Computed values

| Formula | Space group | Functional | Energy of mixing from Y3GaS6 and Y3GaSe6 in the Cmc21 structure [meV/atom] |
|---|---|---|---|
| Y3GaSe4S2 | P1 | r²SCAN | 6.099 |